First-principles data

TaC (space group Fm-3m), Bi migration by the vacancy mechanism, on C's site, paired with a vacancy of C
functional: DFT (r2SCAN)
QTAIM (Bader) net atomic charge of Bi at the saddle point: -0.73 e
transition-state bismuth magnetic moment: 0 μB
saddle-point relaxation volume: 29.6 Å3
d_min(Bi-Ta) at the TS: 2.52 Å
d_min(Bi-C) at the TS: 2.74 Å